Calculations on the (010) surface of SrCaPt2Cd (Imm2) (11.7 Å film) with PBE yield a D(E) averaged from about 0.2 eV below to about 0.2 eV above EF of 0.417 states/eV per atom. Calculations on 3R-niobium disulfide with r2SCAN yield a D(E) averaged from about 0.2 eV below to about 0.2 eV above EF of 0.841 states/eV per atom and a Fermi velocity averaged over the Fermi surface of 2.469 10⁵ m/s.